Computed values

- Zr2SnGeO8 (Immm): SCAN (remark: doubtful: it includes the strain energy of another functional's geometry) ΔE_mix vs. Cmmm ZrSnO4 and Cmmm ZrGeO4 3.908 meV per atom